* H_i in a-Ga-Zn-O (Ga:Zn = 2:1), number of atoms: 168, sample index: 7: r2SCAN + transition-state theory (remark: a learned potential made the glass; not checked against measurements) proton-to-deuteron diffusion coefficient ratio at 100 °C 1.0, proton-to-deuteron diffusion coefficient ratio at 200 °C 1.0, proton-to-deuteron diffusion coefficient ratio at 300 °C 1.0, proton-to-deuteron diffusion coefficient ratio at 400 °C 1.1
* titanium disilicide (0001) surface in P6₂22, structure type C40, slab: 19.7 Å, surface cell: 1×1, relaxed, layer spacing at cleavage plane: 2.19 Å, termination: Ti + Si on each face, site: Si, depth below topmost atom: 2.22 Å: DFT-r2SCAN outward displacement from the ideal bulk position -0.02 Å, lateral atomic relaxation from the bulk-truncated position 0.03 Å, net Bader charge -0.59 e, shortest Si-Si interatomic distance 2.527 Å